{"compound": "Yb₂Zn₁₇", "space_group": "R3̄m", "method": "isotropic Eliashberg theory in r²SCAN", "superconducting Tc within the isotropic approximation to Eliashberg theory [K]": 0.0}
{"compound": "Sc₃ZrO", "space_group": "P4/mmm", "method": "r²SCAN+rVV10", "largest atom-resolved magnetic moment [μB]": 1.00, "magnetic polarization J [T]": 0.00, "abs((N_↑ − N_↓)/(N_↑ + N_↓)) at EF [%]": 0.00, "energy gain of the FM state over the most stable alternative spin configuration [meV per magnetic atom]": -34}
{"compound": "Sc11Ga10", "space_group": "I4/mmm", "method": "r²SCAN", "shear elastic modulus [GPa]": 38, "elastic modulus (E) [GPa]": 99}
{"compound": "Tm4NiIn", "space_group": "F-43m", "system": "(331) surface, no spin", "method": "r²SCAN", "surface energy γ [J m⁻²]": 1.26}
{"compound": "L21 Fe₂MnGe (110)", "method": "r²SCAN", "WF [eV]": 4.43}
{"compound": "Fe₃CoB₄", "space_group": "Pm", "method": "r²SCAN", "E_form [eV per atom]": -0.24}
{"compound": "Cs₂SiS₃ (111̄)", "space_group": "C2/m", "method": "r²SCAN+rVV10", "ionisation energy [eV]": 4.28}
{"compound": "Ta₃GaSi", "space_group": "Pmc2₁", "system": "spin-orbit: if heavy", "method": "the Boltzmann equation for a metal (r²SCAN, scaled by Ziman's formula, with PBEsol's spin-orbit correction)", "phonon-limited resistivity at 77 K from the Ziman formula (r2SCAN, including any spin-orbit correction) [micro-ohm cm]": 6.65}
{"compound": "NaCu3Te2", "space_group": "R-3m", "method": "r²SCAN", "mass density [g/cc]": 6.29, "energy relative to the most stable decomposition products [meV/atom]": 59, "E_coh [eV per atom]": 3.17}
{"compound": "Cu₂Ga₂TeSe₃", "space_group": "C2", "method": "phonons at Γ and the response to a field (r²SCAN+rVV10)", "zero-frequency dielectric constant ε(0) given to AMSET": 12.3, "effective POP energy [meV]": 29}
{"compound": "Ca3UO6", "space_group": "R-3", "method": "r²SCAN with spin-orbit coupling", "valence-band-edge spin splitting calculated with r²SCAN [meV]": 0.000, "r²SCAN linear spin-splitting constant α_VBM [eV Å]": 0.00, "Rashba contribution to the spin texture at the valence band edge (r2SCAN) [%]": 0.00, "CBM spin splitting (r2SCAN) [meV]": 0.000, "coefficient of the k-linear term in the conduction-band-edge spin splitting calculated with r2SCAN [eV Å]": 0.00}
{"compound": "Hf₅ZnSb₃", "space_group": "P6₃/mcm", "method": "r²SCAN+rVV10", "second-highest principal plasma energy divided by the highest": 0.87, "α_sol (flat surface) [%]": 44, "luminous transmittance in daylight (10 nm film) [%]": 23, "−ε′/ε″ (633 nm)": 0.00, "optical reflectance for 633 nm light [%]": 55, "reflectance contrast between polarisations at 633 nm [points]": 7}